Calculated properties

diindium trioxide (space group Ia-3), bixbyite-type, [111] tensile loading, all other stress components relaxed | RPBE | σ_true at 1% tensile strain: 1.36 GPa | σ_true at 2.5% tensile strain: 3.30 GPa | σ_true at 5% tensile strain: 6.12 GPa | σ_true at 7.5% tensile strain: 8.34 GPa | σ_true at 8.8% tensile strain: 9.12 GPa | σ_true at 10% tensile strain: 9.76 GPa
amorphous In-Ga-Zn oxide (In:Ga:Zn = 1:3:6), Zn atom (neighbours O at 1.91, 1.96 and 2.02 Å; H at 1.67 Å; nearest metal Zn at 2.88 Å; 1.67 Å from the defect) at an O vacancy with one H 2.4 Å away (charge -1; as H on metal; the missing O was bonded to 2 In, 1 Ga and 1 Zn; the metals nearest to the vacant site are In at 1.7 Å, Ga at 1.9 Å, Zn at 2.3 Å, In at 2.6 Å and Zn at 3.4 Å) | LAK ΔSCF on r2SCAN geometries (remark: not checked against measurements; a learned potential made the glass; it may ionize in a larger cell; metals trap two of the electrons, and in HSE06 such forms are almost never as stable as charge +1; without the cell's charged background, about 0.2 eV higher per unit of positive charge) | Zn 2p core-level binding energy shift relative to the Zn average in the defect-free film: -0.24 eV
α-cristobalite SiO2(101) slab bearing 4.9 single silanols (≡Si-OH) per square nanometer of surface, band of the O-H stretch of OH bonded to Si (one mode per cell) at the reacting site before the step O-Ru(C5H5)* + HCOOH → O-Ru(O2CH)* + CpH (earlier: RuCp2 binds at O-H and loses Cp as CpH), slab model with a cell area of 1.6 nm² | r2SCAN+rVV10 (remark: not checked against measurements) | IR band intensity per simulation cell (electric field along the surface normal): 3.6 km/mol
zirconium-substituted rock-salt MgO with 2 Mg vacancies, 2 Zr for Mg per 16 formula units, lowest-energy configuration found, zero stress, space group C2/m, pseudocubic axes with a ≤ b ≤ c | LDA (remark: the same calculation in PBEsol on the r2SCAN+rVV10 structure missed its lab check) | a-axis high-frequency permittivity ε∞: 3.50 | b-axis optical permittivity: 3.48 | optical permittivity ε∞ along c: 3.48
a-InGaZnO (In:Ga:Zn = 5:1:6), In atom (bonded to 5 O; to 6 O without the defect; 2.56 Å from the defect) at an O vacancy (charge +2; the missing O was bonded to 1 In, 1 Ga and 2 Zn; nearest metals Zn at 1.9 Å, Zn at 2.2 Å, Ga at 2.4 Å, In at 2.6 Å and Zn at 3.1 Å) | LAK on r2SCAN geometries (remark: such values missed their lab check, which had only other elements; a learned potential made the glass; the sign means little, as η is near 1) | quadrupole coupling constant C_Q of ¹¹⁵In: 210 MHz
Sb atom occupying an Ru site in amorphous Ru50Ta50, arithmetic mean over sites | r2SCAN (remark: not checked against measurements; a learned potential made the glass; only 2 sites gave a value) | energy of substitution with Sb and Ru chemical potentials taken from the bulk elements: 0.61 eV
reaction MoO2(acac)2* → MoO2(acac)* + acac* on Mo(321) precovered with 9.0 NH per nm², 1.67 nm² cell, acac: acetylacetonate | r2SCAN+rVV10//rev-vdW-DF2 (remark: the same calculation in rev-vdW-DF2 missed its lab check on clean surfaces' barriers; the layer rearranges into a higher form than its reference, and a lower one may exist; the barrier may be far too high, as the path may not begin at the reactant's lowest pose; the surface itself rearranges; the search may have missed a lower arrangement of the layer; only an estimate, as no saddle converged) | activation energy (Ea) relative to the adsorbed reactant state: 1.40 eV
reaction Cu(hfac)* → Cu(CF3C(O)CC(CF3)O)* + H* on Al/Cu-terminated θ-CuAl2(101), hfac: hexafluoroacetylacetonate | rev-vdW-DF2 (remark: this method missed its lab check; the barrier may be too low, as DFT didn't follow the whole path) | activation energy (Ea) relative to the adsorbed reactant state: 1.86 eV
amorphous Ga-Zn oxide (Ga:Zn = 2:1), Ga atom (bonded to 4 O; 2.88 Å from the defect) at interstitial H (charge -1; as H on metal; nearest metals Ga at 1.6 Å, Zn at 2.1 Å, Ga at 2.3 Å, Ga at 2.9 Å and Ga at 3.1 Å) | r2SCAN (remark: such values missed their lab check; a learned potential made the glass; usually not the lowest form at this charge; includes a lasting rearrangement of the glass) | ⁷¹Ga NMR quadrupolar coupling parameter C_Q: 17.9 MHz | asymmetry ηQ of the quadrupole coupling tensor: 0.66
SnO2(110) (rutile, fluorinated, F coverage 9.3 nm⁻²), reaction Sn* + F* + NH3(g) → Sn(NH2)* + HF(g) at a top Sn atom (originally bonded to 5 O and 1 F), in-plane supercell area: 1.29 nm2 | rev-vdW-DF2//r2SCAN+rVV10 (remark: not checked against measurements; a state may be metastable; sensitive to the slab's thickness) | reaction energy of the ligand's uptake: 0.23 eV
silicon carbodiimide nitride (space group Aea2), rhodium atom occupying a silicon lattice site | DD-RSH-CAM | shortest Rh–C bond length, q = -4: 1.99 Å | Rh displacement from the ideal lattice site, charge state -4: 1.11 Å | shortest Rh–C bond length, q = -5: 1.91 Å | Rh displacement from the ideal lattice site, charge state -5: 1.32 Å
germanium, substitutional phosphorus atom complexed with a substitutional bismuth atom, at the measured lattice, charge +1, spin 1/2, about Cs symmetry, nucleus: Ge with 4 Ge at 2.44 to 2.45 Å, 10.46 Å from the atom with the most spin, mean of 2 alike | DD-PBE0 on HSE06 geometries (remark: this charge is never the stable one) | spin-up minus spin-down electron count in the atom's Voronoi cell: 0.011 electrons
clean Pd(111), ordered monolayer of the phosphonic acid C10H6F17O3P (R-PO(OH)2 → RPO3H* + ½ H2, R = 1H,1H,2H,2H-perfluorodecyl) | BEEF-vdW on rev-vdW-DF2 geometries (remark: this kind of calculation missed its lab check; r2SCAN+rVV10's magnetism here may be an artefact; at one density or more, without spin, though the layer may be magnetic) | most favourable monolayer density in terms of energy per molecule (of 2.54, 3.05 and 3.81): 3.05 molecules/nm²
undoped tetragonal ZrO2 (P42/nmc) with charge-uncompensated vacancies on 3.12% of O sites, pseudomorphic to the polar phase's (001) plane biaxially strained by 0%, adopting its own minimum-energy orientation, Zr32O62 cell | HSE06 on r2SCAN+rVV10 geometries (remark: the same calculation in r2SCAN+rVV10 missed its lab check) | relative energy with respect to the ferroelectric Pca2_1 film: 29.9 meV per formula unit
fluorinated anatase TiO2(101), with 5.2 terminal F and 5.2 bridging F per nm², surface Ti atom (bonded to 2 F and 3 O, and to 2 O of the adsorbate; 1.0 Å below the adsorbate-free surface's top heavy atom) beside intact adsorbed acetylacetone (enol), coverage 0.86 per nm² | PBEsol ΔSCF on r2SCAN+rVV10 geometries (remark: its lab check passed, but had no case like this; its calibration, in a metal, may not carry over; a bond of the surface opens; less sure, as electrons probably drifted into a level that the hole pulls down; functionals disagree widely; less sure for a transition metal in a compound) | binding energy Eb of the titanium 2p3/2 level with respect to the vacuum level of the surface without adsorbates (calibrated to one measured line): 465.33 eV
P42/nmc-phase HfO2 with 3.12% Ca cation substitution, charge-compensated by vacancies on 1.56% of O sites, plus uncompensated vacancies on another 1.56% of O sites, zero pressure, one Hf31CaO62 SQS | HSE06 (remark: not checked against measurements; the tetragonal cell is distorted, and is tetragonal only on average) | shortest lattice parameter of the pseudocubic cell: 5.074 Å | second-longest pseudocubic lattice parameter: 5.084 Å | length of the longest pseudocubic cell edge: 5.183 Å